DFT results

LaY2Pt3Sb3 (lanthanum yttrium platinum antimonide) in P3m1
functional: r2SCAN meta-GGA
mean atomic volume: 24.8 Å^3/atom